amorphous InGaZnO4, Zn atom (bonded to 4 O; 3.39 Å from the defect) at an O vacancy holding one H (charge -1; as H on metal; the missing O was bonded to 2 Ga and 1 Zn; nearest metals Ga at 1.9 Å, Zn at 2.1 Å, Ga at 2.7 Å, Ga at 3.1 Å and Zn at 3.4 Å) | HSE06 on r²SCAN geometries (remark: such values missed their lab check; a learned potential made the glass; it may ionize in a larger cell; metals trap two of the electrons, and in HSE06 such forms are almost never as stable as charge +1) | ⁶⁷Zn NMR quadrupolar coupling parameter C_Q 26.6 MHz